RPBE run on a single Rh adatom at an A step (with a square microfacet) of Cu(111) (remark: the same calculation in r2SCAN+rVV10 missed its lab check on barriers; the adatom is metastable, as it's lower once it enters or rearranges the surface) finished: hopping activation energy on the upper side of the step, on the terrace = 0.092 eV, hopping activation energy along the base of the step = 0.465 eV, step-down diffusion barrier via the hopping mechanism, relative to the upper-edge site = 0.916 eV, Schwoebel barrier for hopping over the step edge (descent saddle less terrace saddle) = 0.732 eV, exchange barrier for interlayer transport down the step, measured from the upper-edge site = 0.096 eV, EES (exchange), descent saddle relative to terrace saddle = -0.088 eV